Relaxed structures from a DFT study of interstitial H near the interface of pseudomorphic Si on Si0.75Ge0.25(001)

They can include metastable forms and reference structures, such as a clean host or a free molecule. Learned potentials proposed many of the starting structures, and made any amorphous part.

A periodic cell (Ge30HSi210, net moment 1 μB), relaxed in r2SCAN:
241
Lattice="12.287 0 0 0 12.287 0 0 0 32.6992" pbc="T T T"
Si 7.989 0.602 0.69
Si 11.672 1.868 0.693
Si 3.067 3.058 0.712
Si 6.744 4.324 0.691
Ge 10.441 5.523 0.715
Si 1.848 6.745 0.71
Si 5.523 7.996 0.707
Ge 9.207 9.217 0.715
Ge 0.636 10.403 0.693
Si 4.31 11.67 0.717
Si 6.165 6.161 2.046
Ge 0.015 0.023 2.079
Si 3.695 1.224 2.072
Ge 7.379 2.462 2.074
Si 11.071 3.663 2.095
Si 2.431 4.892 2.052
Si 9.843 7.373 2.11
Si 1.244 8.556 2.098
Si 4.907 9.825 2.077
Si 8.554 11.076 2.079
Si 1.884 0.609 3.448
Si 5.523 1.808 3.443
Si 0.61 4.307 3.437
Ge 4.291 5.54 3.418
Si 7.988 6.766 3.418
Si 3.074 9.213 3.444
Si 6.737 10.443 3.443
Si 9.249 3.053 3.457
Si 11.691 7.962 3.455
Ge 10.406 11.67 3.477
Ge 1.224 2.451 4.838
Ge 4.918 3.653 4.848
Ge 8.614 4.917 4.824
Si 0.005 6.124 4.822
Si 3.649 7.378 4.81
Si 7.368 8.588 4.761
Si 11.079 9.793 4.797
Si 2.496 11.067 4.79
Si 6.148 12.284 4.811
Si 9.814 1.249 4.862
Si 7.966 0.638 6.184
Si 11.646 1.835 6.228
Si 3.062 3.067 6.243
Si 6.773 4.284 6.224
Si 10.483 5.507 6.212
Si 1.841 6.728 6.178
Ge 5.535 7.946 6.163
Ge 9.226 9.154 6.162
Ge 0.636 10.45 6.175
Si 4.305 11.712 6.162
Si 1.22 8.557 7.522
Ge 4.931 9.862 7.546
Si 0.013 0.015 7.58
Si 3.694 1.226 7.569
Si 7.377 2.454 7.571
Si 11.065 3.677 7.589
Si 2.456 4.91 7.573
Si 6.141 6.099 7.577
Si 9.817 7.306 7.571
Ge 8.624 11.066 7.561
Si 1.854 0.624 8.928
Si 5.533 1.858 8.917
Si 9.217 3.05 8.937
Si 0.625 4.295 8.944
Si 4.305 5.484 8.928
Si 7.981 6.701 8.917
Ge 11.669 7.975 8.943
Ge 3.034 9.2 8.922
Si 6.779 10.436 8.935
Si 10.493 11.663 8.945
Ge 6.181 0.011 10.297
Si 9.854 1.202 10.27
Si 1.271 2.466 10.294
Si 4.917 3.666 10.309
Si 8.57 4.879 10.289
Si 0.03 6.121 10.319
Ge 3.694 7.321 10.339
Ge 7.385 8.572 10.311
Si 11.061 9.84 10.338
Si 2.39 11.053 10.275
Ge 4.255 11.634 11.64
Si 8.062 0.598 11.668
Ge 11.704 1.806 11.668
Si 3.082 3.081 11.682
Si 6.748 4.286 11.675
Ge 10.42 5.55 11.66
Si 1.829 6.729 11.719
Si 5.55 7.93 11.717
Si 9.23 9.231 11.699
Si 0.615 10.43 11.689
Si 3.612 1.192 12.996
Si 7.462 2.447 12.974
Si 1.25 8.601 13.041
Ge 11.057 3.685 13.093
Si 2.467 4.903 13.071
Si 6.157 6.107 13.078
Si 9.794 7.395 13.056
Ge 4.926 9.785 13.094
Si 8.62 11.057 13.063
Si 0.018 12.243 13.076
Ge 5.653 1.478 14.155
Si 1.844 0.589 14.431
Si 0.645 4.306 14.433
Si 4.275 5.611 14.43
Si 7.988 6.744 14.433
Ge 11.661 8.02 14.419
Si 6.812 10.4 14.448
Si 10.457 11.655 14.421
Si 9.181 3.087 14.453
Si 3.037 9.22 14.459
H 5.233 2.797 15.152
Ge 9.817 1.222 15.808
Ge 1.239 2.455 15.814
Si 8.591 4.924 15.806
Ge 0.013 6.136 15.833
Si 3.675 7.413 15.817
Si 7.392 8.57 15.806
Si 11.048 9.861 15.824
Si 2.446 11.063 15.804
Si 6.173 12.176 15.834
Si 4.809 4.035 16.061
Si 7.957 0.612 17.192
Si 11.665 1.854 17.206
Si 6.788 4.375 17.235
Si 10.415 5.524 17.189
Si 1.87 6.779 17.205
Si 5.533 8.007 17.163
Si 9.214 9.219 17.17
Si 0.607 10.465 17.17
Si 4.285 11.676 17.162
Si 3.041 3.116 17.258
Si 12.284 0.009 18.537
Si 3.697 1.237 18.53
Si 7.356 2.47 18.529
Si 11.043 3.697 18.546
Si 9.827 7.383 18.532
Si 1.227 8.624 18.532
Si 4.913 9.844 18.524
Si 8.591 11.058 18.533
Si 2.432 4.949 18.586
Si 6.149 6.2 18.566
Si 1.844 0.63 19.88
Si 5.526 1.857 19.892
Si 9.2 3.08 19.888
Si 0.584 4.327 19.913
Si 4.302 5.551 19.902
Si 7.992 6.798 19.91
Si 11.67 8.001 19.882
Si 3.071 9.232 19.883
Si 6.75 10.456 19.887
Si 10.437 11.681 19.883
Si 6.143 0.013 21.238
Si 9.821 1.237 21.236
Si 1.223 2.471 21.236
Si 4.911 3.702 21.244
Si 8.592 4.931 21.238
Si 3.681 7.393 21.245
Si 11.052 9.841 21.236
Si 2.458 11.075 21.236
Si 12.269 6.168 21.255
Si 7.371 8.63 21.257
Si 7.984 0.624 22.592
Si 11.667 1.853 22.585
Si 3.065 3.086 22.588
Si 6.754 4.313 22.592
Si 10.43 5.545 22.597
Si 1.836 6.775 22.593
Si 5.525 8.003 22.596
Si 9.215 9.236 22.6
Si 0.611 10.458 22.584
Si 4.298 11.687 22.588
Si 12.282 0.011 23.939
Si 3.682 1.242 23.938
Si 7.37 2.467 23.94
Si 11.054 3.697 23.939
Si 2.452 4.928 23.939
Si 6.138 6.155 23.942
Si 9.82 7.386 23.947
Si 1.222 8.617 23.941
Si 4.911 9.845 23.943
Si 8.601 11.075 23.95
Si 1.839 0.626 25.289
Si 5.526 1.852 25.288
Si 9.213 3.079 25.291
Si 0.61 4.311 25.29
Si 4.296 5.538 25.289
Si 7.98 6.767 25.295
Si 11.668 7.997 25.293
Si 3.067 9.228 25.29
Si 6.755 10.454 25.294
Si 10.444 11.686 25.297
Si 6.139 0.009 26.642
Si 9.829 1.24 26.648
Si 1.226 2.468 26.641
Si 4.912 3.693 26.638
Si 8.596 4.92 26.642
Si 12.283 6.152 26.642
Si 3.682 7.382 26.637
Si 7.369 8.609 26.643
Si 11.056 9.839 26.644
Si 2.454 11.07 26.64
Si 7.982 0.62 27.992
Si 11.674 1.853 27.996
Si 3.072 3.079 27.991
Si 6.753 4.302 27.992
Si 10.44 5.531 27.991
Si 1.842 6.766 27.989
Si 5.525 7.99 27.987
Si 9.213 9.222 27.993
Si 0.615 10.451 27.991
Si 4.296 11.68 27.993
Si 0.004 0.006 29.341
Si 3.685 1.237 29.345
Si 7.365 2.459 29.345
Si 2.458 4.923 29.339
Si 6.134 6.145 29.339
Si 9.823 7.373 29.338
Si 1.231 8.608 29.341
Si 4.915 9.831 29.335
Si 8.598 11.066 29.344
Si 11.057 3.693 29.351
Si 1.845 0.617 30.696
Si 5.525 1.845 30.703
Si 9.209 3.07 30.694
Si 0.622 4.307 30.693
Si 4.296 5.532 30.699
Si 7.976 6.76 30.684
Si 11.671 7.984 30.68
Si 3.081 9.212 30.691
Si 6.753 10.447 30.69
Si 10.447 11.682 30.688
Si 1.231 2.461 32.046
Si 8.574 4.912 32.029
Si 0.02 6.155 32.037
Si 7.344 8.595 32.032
Si 11.056 9.826 32.013
Si 2.495 11.063 32.033
Si 9.832 1.229 32.05
Si 4.902 3.688 32.055
Si 3.685 7.373 32.057
Si 6.143 12.284 32.05

A periodic cell (Ge30HSi210, net moment 1 μB), relaxed in r2SCAN:
241
Lattice="12.287 0 0 0 12.287 0 0 0 32.6992" pbc="T T T"
Si 7.987 0.604 0.69
Si 11.67 1.87 0.695
Si 3.065 3.061 0.713
Si 6.742 4.326 0.692
Ge 10.44 5.526 0.716
Si 1.846 6.747 0.711
Si 5.521 7.999 0.709
Ge 9.205 9.22 0.716
Ge 0.634 10.405 0.694
Si 4.308 11.672 0.717
Si 6.16 6.164 2.049
Ge 0.011 0.025 2.081
Si 3.69 1.227 2.074
Ge 7.375 2.465 2.075
Si 11.068 3.667 2.097
Si 2.427 4.895 2.054
Si 9.839 7.376 2.112
Si 1.24 8.559 2.101
Si 4.901 9.828 2.08
Si 8.55 11.079 2.081
Si 5.517 1.814 3.445
Si 0.605 4.314 3.442
Ge 4.286 5.547 3.422
Si 7.982 6.772 3.421
Si 3.066 9.22 3.45
Si 6.73 10.449 3.445
Si 1.877 0.615 3.451
Si 9.245 3.058 3.458
Si 11.685 7.968 3.459
Ge 10.4 11.675 3.48
Si 6.14 0.003 4.814
Ge 1.216 2.457 4.843
Ge 8.607 4.922 4.827
Si 0 6.132 4.829
Si 3.642 7.385 4.815
Si 7.359 8.595 4.765
Si 11.07 9.798 4.803
Si 2.485 11.075 4.798
Si 9.807 1.256 4.865
Ge 4.91 3.659 4.851
Si 7.957 0.648 6.186
Si 11.636 1.842 6.235
Si 3.054 3.076 6.248
Si 6.764 4.291 6.227
Si 10.473 5.515 6.215
Si 1.834 6.742 6.188
Ge 5.526 7.956 6.169
Ge 9.214 9.164 6.167
Ge 0.621 10.461 6.185
Si 4.296 11.722 6.166
Si 1.212 8.575 7.535
Si 12.282 0.025 7.595
Si 3.683 1.235 7.575
Si 7.365 2.462 7.576
Si 11.052 3.684 7.595
Si 2.445 4.92 7.579
Si 6.131 6.107 7.581
Si 9.804 7.313 7.573
Ge 4.921 9.874 7.552
Ge 8.613 11.079 7.565
Si 1.843 0.635 8.935
Si 5.521 1.87 8.926
Si 9.202 3.06 8.946
Si 0.612 4.304 8.947
Si 4.295 5.494 8.934
Si 7.971 6.707 8.924
Ge 11.653 7.987 8.944
Ge 3.026 9.225 8.939
Si 6.768 10.453 8.939
Si 10.468 11.679 8.965
Ge 6.171 0.025 10.308
Si 9.82 1.22 10.298
Si 1.255 2.474 10.298
Si 4.906 3.678 10.318
Si 8.551 4.885 10.301
Si 0.013 6.132 10.317
Ge 3.688 7.338 10.34
Ge 7.38 8.588 10.305
Si 11.047 9.849 10.345
Si 2.392 11.082 10.303
Si 8.026 0.628 11.705
Ge 11.687 1.814 11.674
Si 3.066 3.084 11.684
Si 6.733 4.29 11.694
Ge 10.407 5.556 11.665
Si 1.813 6.742 11.709
Si 5.549 7.953 11.708
Si 9.216 9.238 11.706
Si 0.606 10.438 11.692
Ge 4.255 11.677 11.676
Si 3.618 1.235 13.049
Si 7.375 2.454 13.044
Si 1.24 8.604 13.04
Ge 11.036 3.688 13.1
Si 2.439 4.913 13.055
Si 6.128 6.13 13.072
Si 9.775 7.397 13.064
Ge 4.92 9.801 13.094
Si 8.603 11.068 13.067
Si 12.284 12.244 13.077
Si 1.829 0.577 14.422
Ge 5.512 1.766 14.406
Si 0.635 4.298 14.428
Si 4.253 5.58 14.411
Si 7.964 6.75 14.443
Ge 11.653 8.017 14.418
Si 10.441 11.658 14.425
Si 9.155 3.095 14.455
Si 3.039 9.202 14.453
Si 6.793 10.439 14.454
H 6.314 4.152 14.778
Si 5.05 3.761 15.717
Ge 9.816 1.232 15.807
Ge 1.256 2.449 15.808
Si 8.597 4.932 15.829
Ge 0.025 6.134 15.827
Si 3.679 7.387 15.811
Si 7.385 8.595 15.802
Si 11.046 9.861 15.822
Si 2.452 11.05 15.798
Si 6.145 12.235 15.832
Si 7.96 0.601 17.193
Si 11.676 1.849 17.201
Si 3.136 3.087 17.161
Si 6.793 4.327 17.23
Si 10.437 5.524 17.184
Si 1.88 6.771 17.199
Si 5.537 7.992 17.155
Si 9.215 9.215 17.169
Si 0.613 10.454 17.164
Si 4.291 11.654 17.166
Si 0.007 0.001 18.531
Si 3.711 1.231 18.51
Si 7.377 2.453 18.545
Si 11.062 3.691 18.538
Si 2.49 4.915 18.524
Si 6.147 6.169 18.546
Si 9.837 7.377 18.526
Si 1.235 8.614 18.528
Si 4.915 9.822 18.524
Si 8.598 11.051 18.533
Si 1.857 0.625 19.867
Si 5.535 1.84 19.889
Si 9.224 3.068 19.89
Si 0.632 4.302 19.871
Si 4.311 5.537 19.892
Si 7.997 6.772 19.887
Si 11.68 7.991 19.877
Si 3.076 9.22 19.883
Si 6.756 10.44 19.882
Si 10.447 11.67 19.879
Si 9.838 1.224 21.236
Si 1.239 2.461 21.227
Si 4.923 3.688 21.235
Si 8.606 4.918 21.231
Si 0.013 6.146 21.225
Si 3.688 7.378 21.238
Si 7.378 8.607 21.241
Si 11.064 9.831 21.232
Si 2.469 11.069 21.227
Si 6.15 12.284 21.236
Si 7.994 0.612 22.585
Si 11.683 1.844 22.581
Si 3.078 3.076 22.584
Si 6.766 4.301 22.585
Si 10.454 5.53 22.576
Si 1.847 6.762 22.587
Si 5.534 7.989 22.587
Si 9.223 9.22 22.588
Si 0.622 10.451 22.578
Si 4.307 11.676 22.586
Si 0.007 0.003 23.935
Si 3.691 1.233 23.935
Si 7.379 2.457 23.935
Si 11.065 3.688 23.932
Si 2.461 4.917 23.935
Si 6.148 6.144 23.936
Si 9.837 7.372 23.932
Si 1.232 8.607 23.934
Si 4.92 9.832 23.936
Si 8.608 11.061 23.941
Si 1.848 0.619 25.287
Si 5.535 1.844 25.285
Si 9.222 3.071 25.285
Si 0.618 4.303 25.286
Si 4.305 5.53 25.285
Si 7.994 6.757 25.284
Si 11.677 7.99 25.285
Si 3.076 9.219 25.285
Si 6.762 10.445 25.288
Si 10.451 11.677 25.289
Si 6.145 0.001 26.638
Si 9.835 1.232 26.642
Si 1.232 2.462 26.639
Si 4.918 3.686 26.636
Si 8.603 4.912 26.637
Si 0.003 6.146 26.638
Si 3.689 7.374 26.633
Si 7.378 8.6 26.635
Si 11.062 9.832 26.639
Si 2.462 11.062 26.637
Si 7.987 0.615 27.989
Si 11.678 1.848 27.993
Si 3.077 3.075 27.989
Si 6.758 4.298 27.989
Si 10.445 5.527 27.988
Si 1.847 6.761 27.987
Si 5.533 7.984 27.982
Si 9.218 9.218 27.989
Si 0.62 10.447 27.987
Si 4.302 11.675 27.99
Si 0.007 0.002 29.339
Si 3.688 1.233 29.343
Si 7.369 2.455 29.343
Si 11.06 3.689 29.348
Si 2.461 4.919 29.338
Si 6.138 6.141 29.337
Si 9.826 7.37 29.336
Si 1.235 8.604 29.339
Si 4.92 9.826 29.332
Si 8.602 11.062 29.342
Si 1.847 0.616 30.695
Si 5.527 1.844 30.702
Si 9.211 3.069 30.693
Si 0.623 4.305 30.692
Si 4.298 5.532 30.698
Si 7.978 6.759 30.684
Si 11.673 7.983 30.678
Si 3.084 9.211 30.689
Si 6.755 10.445 30.689
Si 10.449 11.68 30.686
Si 1.231 2.46 32.046
Si 8.574 4.912 32.03
Si 0.019 6.154 32.037
Si 7.344 8.594 32.033
Si 11.055 9.826 32.013
Si 2.495 11.062 32.032
Si 6.143 12.284 32.05
Si 9.832 1.229 32.05
Si 4.902 3.688 32.055
Si 3.684 7.372 32.057

A periodic cell (Ge30HSi210, net moment 1 μB), relaxed in r2SCAN:
241
Lattice="12.287 0 0 0 12.287 0 0 0 32.6992" pbc="T T T"
Si 7.99 0.604 0.69
Si 11.673 1.871 0.695
Si 3.068 3.061 0.713
Si 6.745 4.326 0.693
Ge 10.442 5.527 0.717
Si 1.849 6.747 0.711
Si 5.523 7.999 0.709
Ge 9.208 9.22 0.716
Ge 0.637 10.405 0.694
Si 4.311 11.672 0.717
Si 6.166 6.165 2.049
Ge 0.017 0.026 2.08
Si 3.697 1.227 2.073
Ge 7.381 2.466 2.076
Si 11.074 3.668 2.097
Si 2.433 4.896 2.054
Si 9.844 7.378 2.113
Si 1.245 8.56 2.101
Si 4.906 9.829 2.081
Si 8.555 11.08 2.081
Si 1.885 0.615 3.45
Si 5.524 1.814 3.444
Si 0.612 4.315 3.442
Ge 4.292 5.548 3.422
Si 7.989 6.773 3.422
Si 3.072 9.22 3.45
Si 6.737 10.449 3.446
Si 9.252 3.059 3.459
Si 11.692 7.97 3.46
Ge 10.406 11.677 3.48
Si 6.148 0.004 4.814
Ge 1.227 2.458 4.84
Ge 4.92 3.66 4.85
Ge 8.617 4.924 4.828
Si 0.01 6.135 4.829
Si 3.651 7.387 4.816
Si 7.369 8.596 4.767
Si 11.079 9.802 4.803
Si 2.493 11.076 4.798
Si 9.816 1.258 4.866
Si 7.966 0.65 6.185
Si 11.65 1.844 6.232
Si 3.064 3.078 6.246
Si 6.774 4.293 6.227
Si 10.485 5.517 6.216
Si 1.844 6.745 6.189
Ge 5.536 7.958 6.17
Ge 9.226 9.167 6.169
Ge 0.629 10.466 6.188
Si 4.304 11.722 6.165
Si 1.224 8.579 7.536
Si 0.006 0.033 7.598
Si 3.694 1.236 7.572
Si 7.377 2.464 7.575
Si 11.07 3.685 7.591
Si 2.459 4.922 7.577
Si 6.144 6.11 7.58
Si 9.822 7.317 7.575
Ge 4.932 9.877 7.555
Ge 8.623 11.083 7.566
Si 1.857 0.64 8.938
Si 5.531 1.869 8.922
Si 9.222 3.058 8.938
Si 0.629 4.307 8.949
Si 4.307 5.497 8.932
Si 7.986 6.712 8.919
Ge 3.036 9.232 8.94
Si 6.779 10.457 8.942
Ge 11.672 7.988 8.951
Si 10.477 11.687 8.966
Ge 6.178 0.028 10.312
Si 9.829 1.226 10.305
Si 1.273 2.481 10.303
Si 4.916 3.676 10.311
Si 8.583 4.889 10.284
Si 0.039 6.131 10.326
Ge 3.695 7.34 10.336
Ge 7.394 8.59 10.305
Si 11.059 9.856 10.342
Si 2.404 11.088 10.307
Si 8.029 0.634 11.713
Ge 11.704 1.816 11.674
Si 3.087 3.091 11.697
Si 6.763 4.284 11.657
Ge 10.428 5.562 11.664
Si 1.841 6.738 11.728
Si 5.551 7.959 11.699
Si 9.23 9.247 11.703
Si 0.614 10.443 11.691
Ge 4.263 11.683 11.685
Si 7.396 2.476 13.044
Si 6.188 6.127 13.016
Si 1.251 8.611 13.038
Si 3.647 1.247 13.062
Ge 11.069 3.697 13.095
Si 2.491 4.919 13.081
Si 9.803 7.411 13.057
Ge 4.928 9.802 13.099
Si 8.611 11.072 13.069
Si 0.012 12.248 13.081
Si 1.844 0.586 14.427
Ge 5.532 1.824 14.427
Si 9.185 3.1 14.447
Si 0.667 4.306 14.437
Si 7.987 6.763 14.415
Ge 11.669 8.024 14.418
Si 10.45 11.662 14.426
Si 4.43 5.57 14.53
Si 3.037 9.212 14.453
Si 6.798 10.448 14.457
H 5.689 6.039 15.455
Ge 9.805 1.228 15.809
Ge 1.232 2.441 15.819
Si 4.913 3.653 15.844
Si 8.576 4.929 15.799
Ge 0.004 6.129 15.829
Si 3.647 7.41 15.832
Si 7.369 8.59 15.795
Si 11.042 9.86 15.823
Si 2.449 11.055 15.805
Si 6.144 12.252 15.824
Si 7.952 0.597 17.196
Si 11.657 1.843 17.204
Si 3.087 3.067 17.201
Si 6.752 4.293 17.172
Si 10.405 5.513 17.179
Si 1.852 6.766 17.208
Si 5.515 8.002 17.159
Si 9.204 9.209 17.162
Si 0.606 10.454 17.167
Si 4.29 11.662 17.165
Si 3.692 1.217 18.533
Si 7.371 2.456 18.535
Si 11.044 3.687 18.54
Si 2.464 4.914 18.542
Si 6.132 6.149 18.51
Si 9.822 7.371 18.521
Si 1.223 8.616 18.534
Si 4.913 9.834 18.53
Si 8.591 11.044 18.531
Si 12.283 12.285 18.536
Si 1.843 0.612 19.883
Si 5.53 1.84 19.887
Si 9.209 3.063 19.891
Si 0.61 4.303 19.88
Si 4.306 5.532 19.886
Si 7.975 6.759 19.87
Si 11.666 7.986 19.876
Si 3.07 9.221 19.883
Si 6.751 10.443 19.887
Si 10.437 11.665 19.88
Si 6.144 0 21.239
Si 9.827 1.221 21.237
Si 1.226 2.458 21.231
Si 4.914 3.686 21.234
Si 8.593 4.916 21.228
Si 12.284 6.146 21.231
Si 3.683 7.375 21.233
Si 7.365 8.597 21.233
Si 11.052 9.826 21.233
Si 2.456 11.059 21.238
Si 7.986 0.611 22.59
Si 11.671 1.84 22.583
Si 3.068 3.073 22.582
Si 6.756 4.299 22.585
Si 10.439 5.529 22.579
Si 1.84 6.759 22.583
Si 5.525 7.986 22.586
Si 9.209 9.211 22.585
Si 0.61 10.443 22.584
Si 4.299 11.674 22.587
Si 12.285 -0.001 23.937
Si 3.683 1.231 23.935
Si 7.372 2.456 23.937
Si 11.055 3.686 23.932
Si 2.454 4.916 23.934
Si 6.141 6.142 23.936
Si 9.827 7.369 23.935
Si 1.225 8.601 23.936
Si 4.913 9.83 23.936
Si 8.599 11.055 23.939
Si 1.841 0.616 25.286
Si 5.527 1.842 25.285
Si 9.215 3.07 25.287
Si 0.611 4.301 25.285
Si 4.298 5.528 25.285
Si 7.985 6.755 25.286
Si 11.67 7.985 25.287
Si 3.07 9.216 25.285
Si 6.755 10.442 25.289
Si 10.443 11.672 25.289
Si 6.141 -0.001 26.638
Si 9.829 1.229 26.642
Si 1.227 2.46 26.638
Si 4.913 3.685 26.636
Si 8.598 4.911 26.639
Si 12.284 6.143 26.639
Si 3.684 7.372 26.634
Si 7.373 8.598 26.637
Si 11.058 9.829 26.639
Si 2.457 11.06 26.637
Si 7.983 0.614 27.989
Si 11.674 1.846 27.992
Si 3.073 3.073 27.988
Si 6.754 4.296 27.99
Si 10.441 5.525 27.989
Si 1.844 6.759 27.987
Si 5.529 7.983 27.983
Si 9.215 9.216 27.99
Si 0.617 10.444 27.987
Si 4.298 11.673 27.99
Si 0.006 0.001 29.339
Si 3.686 1.232 29.343
Si 7.367 2.454 29.344
Si 11.058 3.687 29.348
Si 2.46 4.918 29.338
Si 6.136 6.14 29.338
Si 9.825 7.368 29.337
Si 1.233 8.603 29.339
Si 4.918 9.825 29.333
Si 8.601 11.06 29.342
Si 1.846 0.615 30.695
Si 5.526 1.843 30.702
Si 9.21 3.067 30.694
Si 0.622 4.304 30.692
Si 4.297 5.53 30.699
Si 7.977 6.758 30.685
Si 11.672 7.981 30.679
Si 3.083 9.21 30.689
Si 6.755 10.444 30.689
Si 10.449 11.679 30.686
Si 1.233 2.46 32.046
Si 8.576 4.912 32.03
Si 0.021 6.154 32.037
Si 7.345 8.594 32.034
Si 11.057 9.826 32.013
Si 2.498 11.062 32.032
Si 6.145 12.283 32.05
Si 9.835 1.229 32.051
Si 4.904 3.688 32.055
Si 3.686 7.372 32.058
